crystal & symmetry & method & formation energy [eV per atom] \\
\hline
Rb2ThPbSeS3 & Pm & PBEsol & -1.39 \\